perovskite BaTiO3 with 2 Pb for Ba in 8 formula units, one quasi-random cell, stress-free, space group Cm by r2SCAN+rVV10 (remark: not checked against measurements) => average length of the bonds to lead 2.714 Å, length of the shortest bond to any lead atom 2.527 Å, CN_eff(Pb) 9.6, maximum displacement d_max of Pb from its ideal site 0.36 Å, average length of the bonds to barium 2.822 Å, length of the shortest bond to any barium atom 2.743 Å